Task: estimate the rev-vdW-DF2//r²SCAN+rVV10 result for the reaction [C6H6N]* + MoCl5 → Cl* + [C6H6N]MoCl4 at a full inhibitor layer of aniline (bound by aniline + OH* → C6H6N* + H2O; 4.2 per nm²) on amorphous HfO₂ surface with an OH density of 6.7 nm⁻² (1.19 nm² supercell) (remark: not checked against measurements; from a constrained structure, not a true saddle; one patch of a glass that a learned potential made).
Answer: transition-state energy (relative to the separated reactants) 0.53 eV

Task: estimate the r²SCAN+rVV10 result for the reaction Si-O + HF → Si-F + H-O of one molecule with one Si-O bond in OSG (SiCOH) with one methyl group per three Si atoms (modeled as Si₃₀C₁₀O₅₅H₃₀) (single typical site: bond length 1.61 Å, Si under attack with 4 O neighbors, departing O with 2 Si neighbors and a bond angle of 132°) (remark: barely checked against measurements; the glass is a bond-switching model; probably about 0.2 eV too low, to judge by coupled cluster on molecules; the highest of 2 saddles).
Answer: transition-state energy (relative to the free gas and the empty glass) 0.93 eV and activation barrier (from the molecule's lowest state beside the bond) 1.38 eV

Q: What does r²SCAN+rVV10 give for the reaction [O]* + MoO2Cl2 → Cl* + [O]MoO2Cl* at a full inhibitor layer of butanoic acid (bound by nPrCOOH → C4H7O* + O* + ½ H2; 3.9 per nm²) on Mo(110) (clean surface) (1.54 nm² supercell) (remark: not checked against measurements)?
A: The transition-state energy (relative to the separated reactants) is -0.75 eV, the activation barrier (from the adsorbed state) is 0.67 eV, the reaction energy (from the separated reactants to the adsorbed products) is -1.96 eV and the reaction energy (from the separated reactants to the separated products) is 3.26 eV.

Q: What does optB88-vdW//r²SCAN+rVV10 give for the reaction [C4H7O2]* + MoO2Cl2 → Cl* + [C4H7O2]MoO2Cl at a full inhibitor layer of butanoic acid (bound by nPrCOOH + OH* → C4H7O2* + H2O; 3.4 per nm²) on amorphous SiO₂ surface with an OH density of 4.1 nm⁻² (1.45 nm² supercell) (remark: not checked against measurements; one patch of a glass that a learned potential made; the slab has a lower form)?
A: The transition-state energy (relative to the separated reactants) is 0.94 eV, the activation barrier (from the adsorbed state) is 1.84 eV, the reaction energy (from the separated reactants to the adsorbed products) is -0.58 eV and the reaction energy (from the separated reactants to the separated products) is 0.76 eV.

Task: estimate the r²SCAN+rVV10 result for the reaction MoO2Cl2 → MoOCl2* + O* at a full inhibitor layer of butanal (bound by butanal → C4H7O* + ½ H2; 4.0 per nm²) on W(110) (clean surface) (1.48 nm² supercell) (remark: not checked against measurements; the inhibitors move aside, over an unknown barrier).
Answer: transition-state energy (relative to the separated reactants) -2.08 eV, shift of the transition-state energy by the inhibitor (inhibited less uninhibited surface, each at its best site) 2.94 eV and reaction energy (from the separated reactants to the adsorbed products) -2.19 eV

Task: estimate the ωB97M-V//r²SCAN+rVV10 result for the reaction N-H* + HfCl4 → N-HfCl3* + HCl at a full inhibitor layer of benzoic acid (bound by PhCOOH + NH2* → C7H5O2* + NH3; 4.3 per nm²), less one molecule per cell, on amorphous Si₃N₄ surface with 4.3 NH₂ nm⁻² and 4.3 NH nm⁻² (1.16 nm² supercell) (remark: not checked against measurements; its edge-sharing tetrahedra may be unusually reactive; one patch of a glass that a learned potential made; the slab has a lower form).
Answer: transition-state energy (relative to the separated reactants) 0.87 eV, activation barrier (from the adsorbed state) 1.60 eV, shift of the transition-state energy by the inhibitor (inhibited less uninhibited surface, each at its best site) 2.20 eV, reaction energy (from the separated reactants to the adsorbed products) 0.70 eV and reaction energy (from the separated reactants to the separated products) 0.34 eV

Task: estimate the r²SCAN+rVV10 result for the reaction Ru(tmm)(CO)3 → Ru(tmm)(CO)2* + CO* (Ru(tmm)(CO)3 = tricarbonyl(trimethylenemethane)ruthenium) at a full inhibitor layer of aniline (bound by aniline → C6H6N* + H*; 4.5 per nm²) on clean (001) surface of C54-type TiSi₂ (1.57 nm² supercell) (remark: not checked against measurements; from a constrained structure, not a true saddle; the inhibitors move aside, over an unknown barrier; the slab has a lower form).
Answer: transition-state energy (relative to the separated reactants) 4.05 eV, activation barrier (from the adsorbed state) 4.47 eV and shift of the transition-state energy by the inhibitor (inhibited less uninhibited surface, each at its best site) 6.44 eV

Task: estimate the r²SCAN+rVV10 result for the reaction Si-C + H2 → Si-H + H-C of one molecule with one Si-C bond in organosilicate glass (SiCOH) with CH2 as a quarter of its bridges (modelled as Si32C16O48H32) (at one 1.86 Å bond picked as typical, with the attacked Si bonded to 2 O and 2 C, and the leaving C to 2 H and 2 Si at angles of 107°, 110° and 115° to the bond) (remark: barely checked against measurements; the glass is a bond-switching model; other bonds change too; probably about 0.2 eV too low, to judge by coupled cluster on molecules).
Answer: transition-state energy (relative to the free gas and the empty glass) 2.92 eV and activation barrier (from the molecule's lowest state beside the bond) 2.97 eV

Q: What does rev-vdW-DF2//r²SCAN+rVV10 give for the reaction HfCp(NMe2)3 → C11H22HfN3* + H* (by C-H scission; HfCp(NMe2)3 = (cyclopentadienyl)tris(dimethylamido)hafnium) at a full inhibitor layer of isopropanol (bound by iPrOH → C3H7O* + ½ H2; 3.8 per nm²) on Ru(0001) (clean surface) (1.57 nm² supercell) (remark: not checked against measurements; the inhibitors move aside, over an unknown barrier)?
A: The transition-state energy (relative to the separated reactants) is 0.84 eV, the activation barrier (from the adsorbed state) is 1.38 eV, the shift of the transition-state energy by the inhibitor (inhibited less uninhibited surface, each at its best site) is 3.17 eV and the reaction energy (from the separated reactants to the adsorbed products) is 0.17 eV.

Q: What does r²SCAN+rVV10 give for the reaction O-H* + Ti(NMe2)4 → O-Ti(NMe2)3* + HNMe2 (Ti(NMe2)4 = tetrakis(dimethylamido)titanium) at a full inhibitor layer of butanethiol (bound by BuSH + OH* → C4H9S* + H2O; 2.7 per nm²) on amorphous TiO2 with 4.1 OH per nm² (1.46 nm² cell) (remark: not checked against measurements; a lower path may exist; a surface atom is drawn up, over an unknown barrier; from a constrained structure, not a true saddle; one patch of a glass that a learned potential made; the top may be a constrained point on the way into the layer)?
A: The transition-state energy (relative to the separated reactants) is -0.51 eV.

Task: estimate the optB88-vdW//r²SCAN+rVV10 result for the reaction HfCp(NMe2)3 → Hf(C5H5)(NMe2)2* + NMe2* (HfCp(NMe2)3 = (cyclopentadienyl)tris(dimethylamido)hafnium) at a full inhibitor layer of 1-hexyne (bound by BuCCH → C6H9* + ½ H2; 6.1 per nm²), less one molecule per cell, on bare Cu(111) (1.48 nm² cell) (remark: not checked against measurements; a surface atom is drawn up, over an unknown barrier; from a constrained structure, not a true saddle).
Answer: transition-state energy (relative to the separated reactants) 3.52 eV, activation barrier (from the adsorbed state) 4.46 eV and shift of the transition-state energy by the inhibitor (inhibited less uninhibited surface, each at its best site) 3.91 eV

Q: What does HSE06-D3(BJ)//r²SCAN+rVV10 give for the reaction O-H* + MoCl5 → O-MoCl4* + HCl at a full inhibitor layer of iodoethane (bound by EtI + H* → C2H5* + HI; 4.5 per nm²) on amorphous Al₂O₃ surface with an OH density of 7.2 nm⁻² (1.11 nm² supercell) (remark: not checked against measurements; from a constrained structure, not a true saddle; one patch of a glass that a learned potential made; the slab has a lower form)?
A: The transition-state energy (relative to the separated reactants) is 0.26 eV, the activation barrier (from the adsorbed state) is 1.55 eV and the shift of the transition-state energy by the inhibitor (inhibited less uninhibited surface, each at its best site) is 1.71 eV.

Task: estimate the r²SCAN on r²SCAN+rVV10 geometries result for the reaction Ge-O + H2O → Ge-OH + H-O of one molecule with one Ge-O bond in GeO₂ glass (single typical site: bond length 1.75 Å, Ge under attack with 4 O neighbors, departing O with 2 Ge neighbors and a bond angle of 132°) (remark: barely checked against measurements; a learned potential made the glass; probably about 0.2 eV too low, to judge by coupled cluster on molecules; the attacked bond doesn't fully break).
Answer: transition-state energy (relative to the free gas and the empty glass) 0.85 eV

Q: What does r²SCAN+rVV10 give for the reaction MoF6 → MoF5* + F* on amorphous WO₃ with an OH density of 4.1 nm⁻², as a model of native W oxide (1.46 nm² supercell) (remark: this method missed its lab check on barriers; from a constrained structure, not a true saddle; one patch of a glass that a learned potential made)?
A: The transition-state energy (relative to the separated reactants) is -0.87 eV.

Task: estimate the rev-vdW-DF2 on r²SCAN+rVV10 geometries result for the reaction Si-C + NH3 → Si-NH2 + H-C of one molecule with one Si-C bond in SiBCN glass (H atomic fraction 8%, model stoichiometry Si₂₈B₂₄N₅₄C₈H₁₀) (averaged over 3 representative bonds) (remark: barely checked against measurements; the glass is a bond-switching model; this glass's gap and easiest reactions may be those of defects; probably about 0.2 eV too low, to judge by coupled cluster on molecules; many such bonds gave no path; at some sites the attacked bond doesn't fully break; the search may have missed a lower form; at some sites a higher saddle may lie on the way; at some sites the H passes by way of another atom).
Answer: transition-state energy (relative to the free gas and the empty glass) 4.87 eV

Q: What does optB88-vdW//r²SCAN+rVV10 give for the reaction Hf(NMe2)4 → Hf(NMe2)3* + NMe2* (with further changes of bonds; Hf(NMe2)4 = tetrakis(dimethylamido)hafnium) on wurtzite ZnO(0001) surface hydroxylated with 5.6 OH/nm² at bridging sites (1.08 nm² supercell) (remark: r2SCAN+rVV10 missed its lab check on barriers; crowded by its periodic images; the polar slab has an unscreened field; the saddle may be that of another motion)?
A: The transition-state energy (relative to the separated reactants) is -2.89 eV.